overall reaction TaF5(g) + (13/2) SiH3Cl(g) = TaSi2(s) + (5/4) SiF4(g) + (13/4) SiH2Cl2(g) + (13/2) H2(g); ωB97M-V with measured sublimation enthalpies and rev-vdW-DF2's formation energy of the solid (remark: this method missed its lab check); enthalpy of reaction at 298 K -3.70 eV
gas-to-solid reaction forming one NiSi(s) from Ni(PF3)4(g) and 1/3 Si3H8(g), with 4 PF3(g) and 4/3 H2(g) as by-products; ωB97M-V with measured sublimation enthalpies and rev-vdW-DF2's formation energy of the solid (remark: this method missed its lab check); enthalpy of reaction at 298 K -0.26 eV
overall ALD reaction Mo(CH2CHCH2)4(g) + 12 H2O(g) → Mo(s) + 12 CO(g) + 22 H2(g); CCSD(T) with measured sublimation enthalpies; enthalpy of reaction at 298 K 12.96 eV
reaction 3 Rh(CH2CHCH2)3(g) + 8 SiH3Cl(g) → Rh3Si4(s) + 9 CH3CHCH2(g) + 4 SiCl2(g) + 15/2 H2(g); ωB97M-V with measured sublimation enthalpies and rev-vdW-DF2's formation energy of the solid (remark: this method missed its lab check); enthalpy of reaction at 298 K -7.60 eV
reaction Ti(N(CH3)2)4(g) + 3/2 [AlCl3]2(g) + 5/2 H2(g) → Al3Ti(s) + 4 CH3NCH2(g) + 9 HCl(g); CCSD(T) with measured sublimation enthalpies and rev-vdW-DF2's formation energy of the solid; enthalpy of reaction at 298 K 15.74 eV
the reaction Pt(acac)2(g) + 2 SiH3Cl(g) → PtSi(s) + 2 CH3C(O)CHCCH2(g) + SiCl2(g) + 2 H2(g) + 2 H2O(g), acac: acetylacetonate; ωB97M-V with measured sublimation enthalpies and rev-vdW-DF2's formation energy of the solid (remark: this method missed its lab check); enthalpy of reaction at 298 K 1.42 eV
overall reaction RuCl2(CO)3(g) + 8 Al(CH3)3(g) = RuAl6(s) + 2 AlCl(g) + 3 CO(g) + 24 CH3(g); ωB97M-V with measured sublimation enthalpies and rev-vdW-DF2's formation energy of the solid (remark: this method missed its lab check); enthalpy of reaction at 298 K 41.51 eV
reaction Ru(tmm)(CO)3(g) + 4 SiH2I2(g) → RuSi(s) + SiI4(g) + 2 C2H4(g) + 2 SiI2(g) + 3 CO(g) + 3 H2(g), tmm: trimethylenemethane; ωB97M(2) with measured sublimation enthalpies and rev-vdW-DF2's formation energy of the solid (remark: the same calculation in ωB97M-V missed its lab check); enthalpy of reaction at 298 K 3.68 eV
reaction Ru(CH2CHCHCH2)(PhEt)(g) + 12 (CH3)2NNH2(g) → Ru(s) + 12 CH3NCH2(g) + 12 HCN(g) + 20 H2(g), PhEt: ethylbenzene; ωB97M-V with measured sublimation enthalpies (remark: this method missed its lab check); enthalpy of reaction at 298 K 16.01 eV
reaction W((CH3)3CN)2(N(CH3)2)2(g) + 2 SiHCl3(g) + 3 H2(g) → WSi2(s) + 2 CH3C(CH2)CH3(g) + 2 CH3NCH2(g) + 6 HCl(g) + 2 NH3(g); ωB97M-V with measured sublimation enthalpies and rev-vdW-DF2's formation energy of the solid (remark: this method missed its lab check); enthalpy of reaction at 298 K 5.28 eV
reaction 4 Al(CH3CH(CH2)CH3)3(g) + 1/2 [RhCl3]2(g) → RhAl(s) + 3 Al(CH3CH(CH2)CH3)2Cl(g) + 6 CH3C(CH2)CH3(g) + 3 H2(g); ωB97M-V with measured sublimation enthalpies and rev-vdW-DF2's formation energy of the solid (remark: this method missed its lab check); enthalpy of reaction at 298 K -4.24 eV
reaction Rh(C2H4)2Cp(g) + 5/2 CH3CH(CH3)OH(g) → Rh(s) + 5/2 CH3C(CH3)O(g) + 9/2 C2H4(g); ωB97M-V with measured sublimation enthalpies (remark: this method missed its lab check); enthalpy of reaction at 298 K 1.20 eV
reaction 3 Mo(CO)6(g) + SiH4(g) → Mo3Si(s) + 18 CO(g) + 2 H2(g); ωB97M-V with measured sublimation enthalpies and rev-vdW-DF2's formation energy of the solid (remark: this method missed its lab check); enthalpy of reaction at 298 K 5.07 eV
overall reaction 2 IrF6(g) + 15 AlH(CH3)2(g) → Ir2Al9(s) + 6 Al(CH3)F2(g) + 9 CH3(g) + 15 CH4(g); ωB97M-V with measured sublimation enthalpies and rev-vdW-DF2's formation energy of the solid (remark: this method missed its lab check); enthalpy of reaction at 298 K -35.85 eV
the reaction Ir(C2H4)2(acac)(g) + AlH3(N(CH3)3)(g) → Ir(s) + AlH2(acac)(g) + N(CH3)3(g) + 2 C2H4(g) + 1/2 H2(g), acac: acetylacetonate; CCSD(T) with measured sublimation enthalpies; enthalpy of reaction at 298 K -1.40 eV
reaction MoF6(g) + 7 SiHCl3(g) → MoSi2(s) + 7/2 SiCl4(g) + 3/2 SiF4(g) + 7 HCl(g); CCSD(T) with measured sublimation enthalpies and rev-vdW-DF2's formation energy of the solid; enthalpy of reaction at 298 K -5.51 eV
the reaction Ti(C6H6)2(g) + 2 SiCl4(g) + 4 H2(g) → TiSi2(s) + 2 C6H6(g) + 8 HCl(g); ωB97M(2) with measured sublimation enthalpies and rev-vdW-DF2's formation energy of the solid (remark: the same calculation in ωB97M-V missed its lab check); enthalpy of reaction at 298 K 4.19 eV
the reaction Ru(acac)2(CO)2(g) + 4/3 Al(CH3)3(g) → RuAl(s) + 1/3 Al(acac)(CH3)2(g) + 5/3 CH3CCC(CH3)O(g) + 17/6 CO(g) + 5/2 CH4(g) + 5/6 H2O(g), acac: acetylacetonate; CCSD(T) with measured sublimation enthalpies and rev-vdW-DF2's formation energy of the solid; enthalpy of reaction at 298 K 1.89 eV
reaction Co(Me-amd)2(g) + SiHCl3(g) → CoSi(s) + 2 CH3NCNCH3(g) + C2H4(g) + 3 HCl(g), Me-amd: N,N'-dimethylacetamidinate; ωB97M(2) with measured sublimation enthalpies and rev-vdW-DF2's formation energy of the solid (remark: the same calculation in ωB97M-V missed its lab check); enthalpy of reaction at 298 K 3.64 eV
reaction PtCl2(CO)2(g) + H2(g) → Pt(s) + 2 CO(g) + 2 HCl(g); CCSD(T) with measured sublimation enthalpies; enthalpy of reaction at 298 K 0.20 eV
reaction 5 RhF6(g) + 13 SiH3CH3(g) → Rh5Si3(s) + 10 SiF3CH3(g) + 39/2 H2(g) + 3 CH3(g); ωB97M-V with measured sublimation enthalpies and rev-vdW-DF2's formation energy of the solid (remark: this method missed its lab check); enthalpy of reaction at 298 K -95.48 eV
reaction Ni(tmeda)Cl2(g) + 8 SiH2Cl2(g) → NiSi2(s) + tmeda(g) + 6 SiHCl3(g) + 5 H2(g), tmeda: tetramethylethylenediamine; ωB97M-V with measured sublimation enthalpies and rev-vdW-DF2's formation energy of the solid (remark: this method missed its lab check); enthalpy of reaction at 298 K -2.04 eV
reaction Ti(C6H6)2(g) + Al(C2H5)3(g) → TiAl(s) + 3/2 C6H6(g) + 9/2 C2H4(g); CCSD(T) with measured sublimation enthalpies and rev-vdW-DF2's formation energy of the solid; enthalpy of reaction at 298 K 2.01 eV
reaction 5 TaF5(g) + 37/4 SiCl4(g) + 37/2 H2(g) → Ta5Si3(s) + 25/4 SiF4(g) + 37 HCl(g); ωB97M-V with measured sublimation enthalpies and rev-vdW-DF2's formation energy of the solid (remark: this method missed its lab check); enthalpy of reaction at 298 K 15.69 eV